compound & functional & remark & inverse interfacial capacitance density in the static limit [m²/F] & relaxed-ion equivalent oxide thickness change ΔEOT [Å] \\
\hline
TiO$_2$(101) (P4$_2$/mnm)/tetragonal IrO$_2$(101) & r²SCAN+rVV10 & it rests on a soft mode; an idealized interface; this method failed its lab check & 0.8 & 0.3 \\
trigonal Ca(OH)$_2$(0001)/hexagonal Co(0001) & r²SCAN+rVV10 & an idealized interface; this method failed its lab check & -5.0 & -1.7 \\
rhombohedral Al$_2$O$_3$(0001)/cubic Nb(111) & r²SCAN+rVV10 & an idealized interface; this method failed its lab check & 0.3 & 0.1 \\
P63/mmc BN(0001) on Fm-3m Ir(111) & r²SCAN+rVV10 & an idealized interface; this method failed its lab check & -1.7 & -0.6 \\
Pnma CaZrO3(010) on Fm-3m Au(100) & r²SCAN+rVV10 & it rests on a soft mode; an idealized interface; this method failed its lab check & 0.3 & 0.1 \\
hexagonal BN(0001)/W(111) (Im$\bar{3}$m) & r²SCAN+rVV10 & an idealized interface; this method failed its lab check & -7.2 & -2.5 \\
rhombohedral YOF(01$\bar{1}$2)/tetragonal WSi$_2$(110) & r²SCAN+rVV10 & an idealized interface; this method failed its lab check & -0.8 & -0.3 \\
R-3c LaAlO3(01-12) on Im-3m Nb(100), which rearranged & r²SCAN+rVV10 & an idealized interface; this method failed its lab check & 0.5 & 0.2 \\
hexagonal BeO(10$\bar{1}$0)/tetragonal TiAl(001) & r²SCAN+rVV10 & an idealized interface; this method failed its lab check & -1.3 & -0.4 \\
trigonal SiO$_2$(10$\bar{1}$0)/cubic Al(111) & r²SCAN+rVV10 & an idealized interface; this method failed its lab check & -2.4 & -0.8 \\
P-3m1 La2O3(0001) on Fm-3m TiN(100) & r²SCAN+rVV10 & an idealized interface; this method failed its lab check & -0.1 & 0.0 \\
rhombohedral LaAlO$_3$(01$\bar{1}$2)/cubic Cu(100) & r²SCAN+rVV10 & an idealized interface; this method failed its lab check & 2.2 & 0.8 \\
orthorhombic AlGaN$_2$(010)/cubic TiC(100) & r²SCAN+rVV10 & an idealized interface; this method failed its lab check & -0.5 & -0.2 \\
rhombohedral YOF(0001)/cubic Ni(111) & r²SCAN+rVV10 & an idealized interface; this method failed its lab check & -0.2 & -0.1 \\
cubic SrF$_2$(110)/cubic Pt(110) & r²SCAN+rVV10 & an idealized interface; this method failed its lab check & 0.0 & 0.0 \\
orthorhombic SrHfO$_3$(010)/cubic Ir(100) & r²SCAN+rVV10 & an idealized interface; this method failed its lab check & 0.5 & 0.2 \\
hexagonal BeO(11$\bar{2}$0)/hexagonal WC(10$\bar{1}$0) & r²SCAN+rVV10 & an idealized interface; this method failed its lab check & -1.0 & -0.4 \\
cubic BaZrO$_3$(100)/cubic VN(100) & r²SCAN+rVV10 & carriers leaked into the film; it rests on a soft mode; an idealized interface; this method failed its lab check & 1.0 & 0.3 \\
orthorhombic ZrO$_2$(110)/cubic RuAl(110) & r²SCAN+rVV10 & an idealized interface; this method failed its lab check & 0.4 & 0.2 \\
cubic BN(110)/cubic Ag(110) & r²SCAN+rVV10 & an idealized interface; this method failed its lab check & -2.3 & -0.8 \\
Pm-3m SrTiO3(110), distorted by relaxation, on monolayer WS2 & r²SCAN+rVV10 & it rests on a soft mode; an idealized interface; this method failed its lab check & 8.0 & 2.7 \\
cubic LaAlO$_3$(110) (distorted by relaxation)/cubic Mo(110) & r²SCAN+rVV10 & an idealized interface; this method failed its lab check & 0.2 & 0.1 \\
monoclinic La$_2$SiO$_5$(010)/cubic Ir(111) & r²SCAN+rVV10 & an idealized interface; this method failed its lab check & 0.6 & 0.2 \\
TiO$_2$(112) (I4$_1$/amd)/cubic Pt(100) & r²SCAN+rVV10 & it rests on a soft mode; an idealized interface; this method failed its lab check & 0.7 & 0.2 \\
trigonal Ca(OH)$_2$(0001)/monolayer MoTe$_2$ & r²SCAN+rVV10 & an idealized interface; this method failed its lab check & 6.8 & 2.4 \\
tetragonal LaOBr(001)/cubic Ag(100) & r²SCAN+rVV10 & an idealized interface; this method failed its lab check & 1.7 & 0.6 \\
tetragonal HfO$_2$(101)/cubic Ir(111) & r²SCAN+rVV10 & it rests on a soft mode; an idealized interface; this method failed its lab check & 0.8 & 0.3 \\
monoclinic Ta$_2$O$_5$(100)/hexagonal Ru(0001) & r²SCAN+rVV10 & an idealized interface; this method failed its lab check & -0.9 & -0.3 \\
SiO$_2$(101) (P4$_1$2$_1$2)/graphene & r²SCAN+rVV10 & an idealized interface; this method failed its lab check & -13.3 & -4.6 \\
epitaxial HfO2 on Si(001), with 2 added O atoms & r²SCAN+rVV10 & an idealized interface; not checked against measurements & 7.3 & 2.5 \\
trigonal Si$_3$N$_4$(10$\bar{1}$0)/hexagonal Co(10$\bar{1}$1), which rearranged & r²SCAN+rVV10 & an idealized interface; this method failed its lab check & -1.2 & -0.4 \\
cubic SrF$_2$(110)/cubic Al(110) & r²SCAN+rVV10 & an idealized interface; this method failed its lab check & -3.8 & -1.3 \\